Calculations on F on Te's site next to a vacancy of Cd in zinc-blende CdTe (F-43m) (charge +1) with r2SCAN (remark: such values missed their lab check, which had only other elements) yield an initial-state Cd 3d core-level binding-energy shift relative to the perfect crystal, averaged over 2 atoms 3.0 Å from the defect center of 0.01 eV, an initial-state ΔBE(Te 3d) vs. defect-free crystal (single atom at r = 3.7 Å from defect center) of -0.34 eV, an initial-state Te 3d core-level binding-energy shift relative to the perfect crystal, averaged over 2 atoms 3.8 Å from the defect center of 0.77 eV, an initial-state ΔBE(Cd 3d) vs. defect-free crystal (single atom at r = 4.0 Å from defect center) of 0.58 eV, a mean Te 3d BE shift vs. defect-free bulk in the initial-state approximation (2 atoms 4.5 Å from the defect centre, lower-valued of 2 groups at this distance) of 0.13 eV and an initial-state Te 3d core-level binding energy shift relative to the pristine crystal, averaged over 2 atoms at 4.5 Å from the defect center (higher value of 2 inequivalent site types at that distance) of 0.40 eV.